{"formula": "N2H4* decomposition to 2 NH2* on the (0001) surface of ruthenium already carrying 1.3 cyclopentadienyl (Cp) groups per square nanometer", "case": "1.59 nm² cell", "xc": "r²SCAN+rVV10//rev-vdW-DF2", "remark": "not checked against measurements", "reaction energy with each species adsorbed separately [eV]": -2.00}
{"formula": "rhodium cluster (4 atoms) on SiO2 (α-cristobalite, (101) surface, 4.9 Si-CH3 per nm²)", "case": "lowest form found, unreacted with the surface", "xc": "DFT (PBEsol)", "remark": "the same calculation in r2SCAN+rVV10 missed its lab check; rests on an intact structure that is metastable against reacting with the surface", "energy per atom relative to the bulk metal [eV]": 3.02, "binding energy per atom relative to free atoms (positive = bound) [eV]": 3.65, "fragmentation energy into adsorbed clusters of 2 and 2 atoms [eV]": 3.64}
{"formula": "gas-phase dissociation MoCp2Br2 → MoCpBr2 + Cp", "xc": "r²SCAN-D4//ωB97X-D3(BJ)", "remark": "not checked against measurements", "dissociation energy at 0 K [eV]": 2.39}
{"formula": "gaseous CH2FO", "case": "name: fluoromethoxy radical", "xc": "r²SCAN-D4//ωB97X-D3(BJ)", "remark": "not checked against measurements", "VIE [eV]": 12.00, "adiabatic IP (cation undergoes rearrangement) [eV]": 7.40, "EA (vertical) [eV]": 1.94, "E(neutral) − E(anion) at the anion's equilibrium geometry [eV]": 2.75}
{"formula": "atomic O adsorbed on bare bixbyite Y2O3(111)", "case": "coverage 0.52 per nm²", "xc": "r²SCAN+rVV10", "surface deformation energy [eV]": 0.79, "interaction energy of the deformed adsorbate and surface [eV]": -3.77, "non-local dispersion part of the adsorption energy [eV]": -0.10, "ΔZPE_ads [eV]": 0.07, "largest harmonic wavenumber of the adsorbed species [cm-1]": 852}
{"formula": "a-Al2O3 with a surface OH coverage of 7.2 per nm²", "case": "inhibitor layer of (3-aminopropyl)triethoxysilane (bound by APTES + OH* → SiC9H22NO3* + H2O), 1.11 nm² cell", "xc": "r²SCAN+rVV10", "remark": "this method missed its lab check on layers' densities and losses; another form of the layer is likelier; one patch of a glass that a learned potential made; some protons have moved; the slab has a lower form", "stepwise reaction energy per added molecule for a coverage increase from 0 to 0.9 molecules/nm² [eV]": -0.77, "stepwise reaction energy per added molecule for a coverage increase from 0.9 to 1.8 molecules/nm² [eV]": -0.36}
{"formula": "oxygen vacancy in Pt(111)/a-Al2O3/Pt(111) stack", "case": "3.2 Å from the electrode's outer plane at interface 1, in the amorphous Al2O3, at a site bonded to 3 Al, 9.9×10¹³ per cm²", "xc": "DFT (PBEsol)", "remark": "one site in one model; the defect moves or rebonds away from this site; includes a wider rearrangement of the stack; not checked against measurements", "formation energy with E_F at the electrode Fermi level, relative to O2 molecules [eV]": 2.66, "reaction energy for O scavenging from this site by the electrode, interstitial incorporation in its interior (negative = exothermic) [eV]": 3.73, "ΔE for O transfer from this site to the nearest interface (negative = exothermic) [eV]": 1.69}
{"formula": "Zn at the coincidence interface of Cu(111) with β-Si3N4(0001)", "case": "one solute atom per 0.50 nm², matched at 9:1 surface cells, rotated by 0°, Si3N4 strained by -0.3% and -0.3%", "xc": "RPBE", "remark": "the same calculation in r2SCAN missed its lab check; an idealized interface, with no sites tried inside the Si3N4; the conductor would break within itself first; the fracture surfaces are metastable", "Rice-Wang change in work of separation per solute atom, solute on the Cu fracture surface (negative if embrittling) [eV]": -0.14}
{"formula": "YRh5", "sg": "P6/mmm", "case": "r2SCAN structure", "xc": "PBEsol + Boltzmann transport with a constant relaxation time", "remark": "the same calculation in r2SCAN missed its lab check on Hall coefficients for a constant mean free path", "ordinary Hall coefficient R_0 at 295 K in a weak field parallel to a (negative for electron-like carriers) [×10⁻¹⁰ m³/C]": 1.11, "low-field ordinary R_H (295 K, H ∥ c) [×10⁻¹⁰ m³/C]": 0.915, "direction-averaged initial slope dρ_H/dB of the ordinary Hall resistivity at 295 K (negative if electron-like) [×10⁻¹⁰ m³/C]": 1.04}
{"formula": "amorphous In-Zn oxide (In:Zn = 5:1)", "case": "O atom (bonded to 4 In; 3.32 Å from the defect) at an O vacancy (charge 0; the missing O was bonded to 4 In; nearest metals In at 2.0 Å, In at 2.1 Å, In at 2.3 Å, In at 2.4 Å and In at 3.5 Å)", "xc": "HSE06 on r²SCAN geometries", "remark": "such values missed their lab check; a learned potential made the glass; it may ionize in a larger cell", "oxygen-17 quadrupolar coupling C_Q [MHz]": 3.02}
{"formula": "water attack on cluster-modeled SiGe (GeH(SiH3)(OH)-SiH3) with Ge-Si bond rupture in aqueous solution", "case": "3 further explicit waters, in pure water, direct path with no adduct", "xc": "DLPNO-CCSD(T)/CBS//B3LYP-D4 plus ωB97M-V/SMD solvation", "remark": "this method missed its lab check", "Gibbs free energy of the reactant complex relative to the separated reactants at 25 °C [kJ/mol]": 15.6, "transition-state free energy relative to infinitely separated reactants at 25 °C (Ge–O bond forms as Ge–Si bond breaks, with H transfer) [kJ/mol]": 183.2, "Gibbs free energy change from the separated reactants to the product complex at 25 °C [kJ/mol]": 3.0}
{"formula": "AlH + CF3 dissociation channel of the isolated AlH(CF3) molecule", "xc": "r²SCAN-D4//ωB97X-D3(BJ)", "remark": "not checked against measurements", "dissociation energy at 0 K [eV]": 2.00}
{"formula": "wurtzite-type AlN with zinc substituted on 8.33% and hafnium on 8.33% of the cation sites", "case": "(0001) film at -3% biaxial strain, one quasi-random Al40Zn4Hf4N48 cell", "xc": "r²SCAN+rVV10", "mean Z*_⊥(N), perpendicular to c [e]": -2.58, "mean c-axis Born effective charge of N [e]": -2.75}
{"formula": "(11-20) 180° domain wall in wurtzite Zn0.750Mg0.250O", "case": "the armchair inversion boundary, one random arrangement of 240 sites", "xc": "LDA on r²SCAN+rVV10 geometries", "remark": "not checked against measurements", "domain-wall energy [mJ/m²]": 206, "mean barrier for sideways motion of the flat domain wall by one step [mJ/m²]": 127}
{"formula": "SiH3Cl* dissociation into SiH2Cl* and H* on the Si-terminated (112) surface of tetragonal MoSi2 with 12.1 preadsorbed O atoms per nm²", "case": "1.24 nm² cell", "xc": "RPBE//rev-vdW-DF2", "remark": "the layer has a lower arrangement that the search missed; the surface itself rearranges; may include a further rebuilding of the surface", "transition-state energy referenced to the vapor-phase reactant [eV]": 1.51}
{"formula": "Al", "sg": "Fm-3m", "case": "γ-line for a rigid shift of 1/2[1-10] on the (111) plane", "xc": "RPBE on r²SCAN geometries", "remark": "not checked against measurements", "unstable stacking energy, atoms relaxed laterally as well as along the fault normal [mJ/m²]": 154}